DFT results

## tetragonal (P42/nmc) ZrO2 with Sc on 12.5% of the cation sites and W on 6.25% of the cation sites, stress-free, one quasi-random Zr26Sc4W2O64 cell
r2SCAN+rVV10 results
remark: this method missed its lab check
average clamped static dielectric constant: 41.9
lowest principal static dielectric constant at constant strain: 22.2
intermediate principal static dielectric constant (strain-clamped): 45.1
highest principal component of the static clamped-strain permittivity: 58.4

## P42/nmc tetragonal Hf0.5Zr0.5O2 containing 3.12% calcium and 6.25% tantalum on the metal sites, fully relaxed Zr15Hf14Ta2CaO64 supercell, one special quasi-random structure
DFT-PBEsol results
remark: the same calculation in r2SCAN+rVV10 missed its lab check; the tetragonal cell is distorted, and is tetragonal only on average
average clamped static dielectric constant: 34.1
lowest principal static dielectric constant at constant strain: 25.0
intermediate principal static dielectric constant (strain-clamped): 35.8
highest principal component of the static clamped-strain permittivity: 41.5

## lanthanum and molybdenum co-doped Hf0.5Zr0.5O2, monoclinic P21/c polymorph, 12.5% and 6.25% of cation sites respectively, fully relaxed Hf13Zr13La4Mo2O64 supercell, one special quasi-random structure
DFT-HSE06 results
remark: the monoclinic phase is strongly distorted
average clamped static dielectric constant: 27.3
lowest principal static dielectric constant at constant strain: 18.8
intermediate principal static dielectric constant (strain-clamped): 30.4
highest principal component of the static clamped-strain permittivity: 32.6

## polar orthorhombic (space group No. 29) HfO2 with Sr on 3.12% of cation sites, compensating V_O on 1.56% and uncompensated V_O on 3.12% of O sites, fully relaxed Hf31SrO61 supercell, one special quasi-random structure
DFT-HSE06 results
remark: not checked against measurements
average clamped static dielectric constant: 21.2
⟨ε∞⟩: 4.66
ε11^S (static, a = long axis): 18.9
constant-strain static dielectric constant, b-axis component: 22.3
clamped static relative permittivity along the polar axis c: 22.6

## polar Pca2₁ ZrO2 with cation-site fractions of 6.25% Ge and 6.25% Ti, fully relaxed Zr28Ge2Ti2O64 supercell, one special quasi-random structure
DFT-r2SCAN results
remark: the polar phase is strongly distorted; linear only in small fields
average clamped static dielectric constant: 33.3
ε11^S (static, a = long axis): 20.8
constant-strain static dielectric constant, b-axis component: 35.4
clamped static relative permittivity along the polar axis c: 43.7

## polar orthorhombic (Pca21) HfO2 with Y on 6.25% of the cation sites and Mo on 3.12% of the cation sites, stress-free, one quasi-random Hf29Y2MoO64 cell
DFT-HSE06 results
average clamped static dielectric constant: 22.6
ε11^S (static, a = long axis): 19.1
constant-strain static dielectric constant, b-axis component: 24.7
clamped static relative permittivity along the polar axis c: 24.0

## P42/nmc tetragonal ZrO2 containing 6.25% scandium and 3.12% tungsten on the metal sites, fully relaxed Zr29Sc2WO64 supercell, one special quasi-random structure
r2SCAN+rVV10 results
remark: this method missed its lab check; the cell is held, and may deform if free
average clamped static dielectric constant: 46.8
lowest principal static dielectric constant at constant strain: 20.2
intermediate principal static dielectric constant (strain-clamped): 56.9
highest principal component of the static clamped-strain permittivity: 63.2

## silicon-doped Hf0.25Zr0.75O2 in the polar Pca2_1 phase, Si on 3.12% of cation sites, fully relaxed Zr24Hf7SiO64 supercell, one special quasi-random structure
r2SCAN+rVV10 results
average clamped static dielectric constant: 25.8
ε11^S (static, a = long axis): 21.4
constant-strain static dielectric constant, b-axis component: 29.1
clamped static relative permittivity along the polar axis c: 26.9

## P42/nmc tetragonal HfO2 containing 12.5% yttrium and 6.25% molybdenum on the metal sites, fully relaxed Hf26Y4Mo2O64 supercell, one special quasi-random structure
DFT-HSE06 results
remark: the same calculation in r2SCAN+rVV10 missed its lab check; the tetragonal cell is distorted, and is tetragonal only on average
average clamped static dielectric constant: 29.2
lowest principal static dielectric constant at constant strain: 22.7
intermediate principal static dielectric constant (strain-clamped): 30.4
highest principal component of the static clamped-strain permittivity: 34.6

## polar orthorhombic (Pca21) HfO2 with Lu on 6.25% of the cation sites and compensating vacancies on 1.56% of the O sites, (001) film at -2% biaxial strain, one quasi-random Hf30Lu2O63 cell
r2SCAN+rVV10 results
remark: not checked against measurements
average clamped static dielectric constant: 19.4
εzz^S (static, z along the film normal): 21.0
⟨ε∞⟩: 4.69
ε11^S (static, a = long axis): 17.2
constant-strain static dielectric constant, b-axis component: 20.1
clamped static relative permittivity along the polar axis c: 21.0

## polar orthorhombic (Pca21) HfO2 with S on 6.25% of the anion sites, stress-free, Hf32O60S4 cell
DFT-HSE06 results
average clamped static dielectric constant: 23.8
ε11^S (static, a = long axis): 20.4
constant-strain static dielectric constant, b-axis component: 23.8
clamped static relative permittivity along the polar axis c: 27.3

## rock-salt MgO with 8 Be for Mg in 16 formula units, lowest arrangement found, stress-free, space group I41/a, pseudocubic axes a ≤ b ≤ c, single domain at 0 K and fixed strain
DFT (LDA) results
remark: the same calculation in r2SCAN+rVV10 missed its lab check; the rock-salt cell is probably only metastable; the rock-salt cell is far from its ideal form; r2SCAN+rVV10 misses the rise in permittivity seen in real (Be,Mg)O films
orientationally averaged static dielectric constant: 8.27
static dielectric constant ε0 in the a direction: 8.01
static dielectric constant along b: 8.41
static dielectric constant along c: 8.41

## polar Pca2₁ HfO2 with cation-site fractions of 6.25% Ba and 6.25% W, fully relaxed Hf28Ba2W2O64 supercell, one special quasi-random structure
DFT-r2SCAN results
average clamped static dielectric constant: 28.1
ε11^S (static, a = long axis): 22.2
constant-strain static dielectric constant, b-axis component: 31.9
clamped static relative permittivity along the polar axis c: 30.3

## Mg-doped monoclinic Hf0.25Zr0.75O2 (P21/c) with Mg on 6.25% of cation sites and charge-compensating vacancies on 3.12% of O sites, fully relaxed Zr23Hf7Mg2O62 supercell, one special quasi-random structure
DFT-PBEsol results
average clamped static dielectric constant: 19.1
lowest principal static dielectric constant at constant strain: 16.5
intermediate principal static dielectric constant (strain-clamped): 19.9
highest principal component of the static clamped-strain permittivity: 20.9

## perovskite (SrZrO3)_8 cell with Zn occupying 1 and Nb occupying 2 of the Zr positions, lowest-energy configuration found, zero stress, SG P-1, pseudocubic a ≤ b ≤ c, single-domain, 0 K, strain held fixed
DFT-PBEsol results
remark: the same calculation in r2SCAN+rVV10 missed its lab check
orientationally averaged static dielectric constant: 49.9
static dielectric constant ε0 in the a direction: 47.7
static dielectric constant along b: 51.8
static dielectric constant along c: 50.1

## Ruddlesden-Popper Ba4Ti3O10, (001) film at +2% biaxial strain, space group Fmm2, the ideal Ruddlesden-Popper cell's axes a ≤ b, single domain at 0 K and fixed strain
DFT (LDA) results
remark: the same calculation in r2SCAN+rVV10 missed its lab check; the cell is polar, so this may be a frozen ferroelectric's response
orientationally averaged static dielectric constant: 36.3
static εr perpendicular to the film surface: 28.6
static dielectric constant ε0 in the a direction: 40.1
static dielectric constant along b: 40.1
static dielectric constant along c: 28.6